According to DFT (r2SCAN), N$_{2}$OSc$_{6}$ (space group C2/m) has a ⟨q$_{Bader}$⟩(O) of -1.60 e and a ⟨q$_{Bader}$⟩(N) of -2.11 e.

At the r²SCAN shifted to the HSE06 gap level, Ag$_{2}$Se$_{4}$TbY (space group Cmm2) shows a refractive index at 589 nm for light polarized along a of 3.07, a refractive index at 589 nm for light polarized along b of 3.07 and a refractive index along the c axis at 589 nm of 3.03.

At the DFT (r2SCAN) level, B20 RhSi (space group P213) shows an average Bader volume per Rh atom of 15.4 Å^3 and an average Bader volume per Si atom of 10.2 Å^3.

According to DFT (r2SCAN), La$_{2}$Ni$_{3}$Si$_{2}$ (space group P2$_{1}$/c) has a stiffness coefficient c$_{11}$ of 129 GPa, a stiffness coefficient c$_{12}$ of 80.9 GPa, a stiffness coefficient c$_{13}$ of 75.6 GPa, a stiffness coefficient c$_{22}$ of 136 GPa, a stiffness coefficient c$_{23}$ of 70.8 GPa and a stiffness coefficient c$_{33}$ of 146 GPa.

According to r²SCAN+rVV10 shifted to the HSE06 gap, C$_{3}$CsN$_{3}$Se$_{3}$ (space group C2/c) has a principal index of refraction at λ = 589 nm with vibration direction 30° from c of 1.80, a refractive index at 589 nm for light polarized along b of 2.17 and a refractive index n at 33° from [100] (λ = 589 nm) of 3.63.

According to r²SCAN+rVV10 shifted to the HSE06 gap, NaSmTe$_{2}$ (space group R$\bar{3}$m) (remark: 4f levels left out) has a computed excess of the optical onset over the energy gap of 1.10 eV, a direct optical absorption onset E$_{onset}$ at 10 μm⁻¹ of 2.87 eV, an α$_{direct}$ at λ = 589 nm of 0.00 per μm and a limiting efficiency of a 0.5-micrometre-thick solar cell based on the direct absorption spectrum of 3.7 %.

According to DFT (r2SCAN), CaCoGe$_{2}$ (space group Cmcm) has a colour parameter L* of 70, a colour parameter a* of 2, a yellowness (b*) of -2 and a CIELAB chroma of 3.

At the hybrid DFT (HSE06) level, Na$_{2}$O$_{5}$OsSr (space group Immm) shows a computed min. direct gap of 1.40 eV.